Computed values

Crystal, Space group, Functional, Bulk modulus [GPa]
ordered Ge1.5Sn0.5SiN4, "P1, No. 1", PET-MAD-S 1.6 (machine-learned potential), 216